| Formula | Symmetry | System | Theory | Result |
|---|---|---|---|---|
| Y3Ru2Ni | P4/mmm | +1% biaxial strain in the (110) plane | SevenNet-0 (machine-learned potential) | frequency of the lowest Γ-point optical mode (negative values denote imaginary frequencies) 55.18 1/cm |
| Sn2Cd2AsSb3 | #5 | - | r²SCAN | frequency of the lowest Γ-point optical mode (negative values denote imaginary frequencies) 36.34 1/cm |
| CrSiTe3 (chromium silicon telluride) | #148 | +2.4% [1-100] uniaxial strain, lateral dimensions fixed | PET-OMat-S+D3(BJ) (machine-learned potential) | frequency of the lowest Γ-point optical mode (negative values denote imaginary frequencies) 78.65 1/cm |
| Zn4Cd3Te7 | #160 | - | r²SCAN | frequency of the lowest Γ-point optical mode (negative values denote imaginary frequencies) 18.59 1/cm; orientation-averaged phonon thermal conductivity at 300 K 4.524 W/(m K); lattice contribution to the thermal conductivity normal to the c axis at 300 K 4.893 W/(m K); κL along the c axis at 300 K 3.787 W/(m K); isotropic average of the lattice thermal conductivity tensor at 300 K in the absence of isotopic disorder 4.620 W/(m K) |
| GaInTe3 | #36 | uniaxial [100] strain of +1.5% | r2SCAN+D3(BJ) | frequency of the lowest Γ-point optical mode (negative values denote imaginary frequencies) 24.57 1/cm |
| Y2NBi | #129 | - | r²SCAN | frequency of the lowest Γ-point optical mode (negative values denote imaginary frequencies) 51.18 1/cm |
| VSi2 (vanadium disilicide) | #180 | in the HfSi2 lattice | PET-MAD-S 1.6 (machine-learned potential) | frequency of the lowest Γ-point optical mode (negative values denote imaginary frequencies) 171.0 1/cm |
| AlIn3As4 | #156 | under biaxial strain of +0.75% in the (0001) plane | GGA-PBEsol | frequency of the lowest Γ-point optical mode (negative values denote imaginary frequencies) 35.63 1/cm |
| PdIrSc2 | #123 | - | HSE | frequency of the lowest Γ-point optical mode (negative values denote imaginary frequencies) 92.27 1/cm |
| Al2Ag2STe3 | #5 | P = 1.5 GPa | r²SCAN | frequency of the lowest Γ-point optical mode (negative values denote imaginary frequencies) 25.33 1/cm |
| BiPbCsBr6 | #149 | in the CsPbBiCl6 lattice | GGA-PBEsol | frequency of the lowest Γ-point optical mode (negative values denote imaginary frequencies) -25.01 1/cm; orientationally averaged electronic relative permittivity εr,∞ 4.000; orientationally averaged refractive index in the long-wavelength limit 2.000; ne − no -0.135 |
| AlSrF6 | #225 | - | PET-MAD-S 1.6 (machine-learned potential) | frequency of the lowest Γ-point optical mode (negative values denote imaginary frequencies) -66.05 1/cm |
| δ-TaNO | - | under biaxial strain of -1.5% in the (001) plane | r²SCAN | frequency of the lowest Γ-point optical mode (negative values denote imaginary frequencies) 110.0 1/cm; orientationally averaged electronic relative permittivity εr,∞ 6.647; orientationally averaged refractive index in the long-wavelength limit 2.578 |
| NiMgO2 | #123 | - | HSE | frequency of the lowest Γ-point optical mode (negative values denote imaginary frequencies) 215.2 1/cm |
| Bi2Sc6SbS3 | #12 | uniaxial [010] strain of +0.8% | MACE-MPA-0 (machine-learned potential) | frequency of the lowest Γ-point optical mode (negative values denote imaginary frequencies) 66.77 1/cm |
| Zr2BTe | #166 | - | HSE | frequency of the lowest Γ-point optical mode (negative values denote imaginary frequencies) 131.1 1/cm |
| AlInS2 | #140 | - | GGA-PBEsol | frequency of the lowest Γ-point optical mode (negative values denote imaginary frequencies) 48.32 1/cm |
| K2S (potassium sulphide) | #62 | - | GGA-PBEsol | frequency of the lowest Γ-point optical mode (negative values denote imaginary frequencies) 42.88 1/cm; orientationally averaged electronic relative permittivity εr,∞ 3.510; orientationally averaged refractive index in the long-wavelength limit 1.874 |
| BeZn2Te3 | P3m1 | at 1.5 GPa | PET-MAD-S 1.6+D3(BJ) (machine-learned potential) | frequency of the lowest Γ-point optical mode (negative values denote imaginary frequencies) 42.67 1/cm |
| Ga3In2P4Sb | #160 | - | SOGGA | frequency of the lowest Γ-point optical mode (negative values denote imaginary frequencies) 36.71 1/cm |
| Ag2AuTlTiSe4 | P-42m | - | HSE | frequency of the lowest Γ-point optical mode (negative values denote imaginary frequencies) 25.73 1/cm |
| Al2PdCuTa2 | #12 | - | r²SCAN | frequency of the lowest Γ-point optical mode (negative values denote imaginary frequencies) 88.16 1/cm |
| GaZr3C | #221 | - | PET-MAD-S 1.6 (machine-learned potential) | frequency of the lowest Γ-point optical mode (negative values denote imaginary frequencies) 107.2 1/cm |
| Ge2As2Te5 | #164 | uniaxial [11-20] strain of -2.25% | DFT-LDA | frequency of the lowest Γ-point optical mode (negative values denote imaginary frequencies) -49.96 1/cm |
| LaCa2N2 | #166 | - | rVV10 | frequency of the lowest Γ-point optical mode (negative values denote imaginary frequencies) 60.17 1/cm |
| TiCdTeO6 | #149 | - | MACE-MPA-0 (machine-learned potential) | frequency of the lowest Γ-point optical mode (negative values denote imaginary frequencies) 82.57 1/cm |
| CaMnRhP2 | I-4m2 | +1% uniaxial strain along [100], other dimensions held | HSE | frequency of the lowest Γ-point optical mode (negative values denote imaginary frequencies) 176.3 1/cm |
| Zn2Pb2Se3Te | #160 | in the Cd2Zn2Se3Te lattice | PET-OMAD-S (machine-learned potential) | frequency of the lowest Γ-point optical mode (negative values denote imaginary frequencies) -42.51 1/cm |
| Cd3ZnTe3S | Pmm2 | - | Stillinger-Weber (force field) | frequency of the lowest Γ-point optical mode (negative values denote imaginary frequencies) 57.16 1/cm |
| BiZrSe | #71 | in the ZrSbSe lattice | GGA-PBEsol | frequency of the lowest Γ-point optical mode (negative values denote imaginary frequencies) 49.50 1/cm |
| half-Heusler SnPdZr | - | (111)-plane biaxial strain: +2%, cell clamped out of plane | GGA-PBEsol | frequency of the lowest Γ-point optical mode (negative values denote imaginary frequencies) 162.8 1/cm |
| AlB4N5 | #44 | under biaxial strain of -1% in the (001) plane | GGA-PBEsol | frequency of the lowest Γ-point optical mode (negative values denote imaginary frequencies) 288.2 1/cm; orientation-averaged phonon thermal conductivity at 300 K 218.6 W/(m K); isotropic average of the lattice thermal conductivity tensor at 300 K in the absence of isotopic disorder 249.5 W/(m K) |